First-principles data

crystal, system, theory, remark, result
monoclinic HfO2, "Zr_Hf–Sn_Hf, charge -1, spin 1/2, about C1 symmetry, nucleus: O with 2 Hf at 2.01 to 2.10 Å and 1 Sn at 2.07 Å, 2.07 Å from the atom with the most spin", PBEsol on HSE06 geometries, this charge is never the stable one, isotropic ¹⁷O hyperfine coupling a -57.3 MHz; axial ¹⁷O hyperfine coupling b (A∥ = a + 2b) -9.23 MHz; quadrupole coupling eQVzz/h of ¹⁷O -2.01 MHz; net spin on the atom (in its Voronoi cell) 0.063 electrons
"SiO2(101) (α-cristobalite, 4.9 single silanols/nm²)", "reaction O-SiH2(NHtBu)* + N2O → O-SiH(NHtBu)(OH)* + N2 (oxidant's insertion; following O-H* + SiH2(NHtBu)2 → O-SiH2(NHtBu)* + tBuNH2; the grafted Si is bonded to one O of the surface), A_cell = 1.63 nm²", RPBE//r2SCAN+rVV10, not checked against measurements, "adsorption energy before reaction (negative if bound) 0.20 eV; reaction energy (from the separated reactants to the separated products) -3.68 eV; reaction energy (from the separated reactants to the adsorbed products, before desorption) -3.53 eV; desorption energy of the gaseous product -0.15 eV"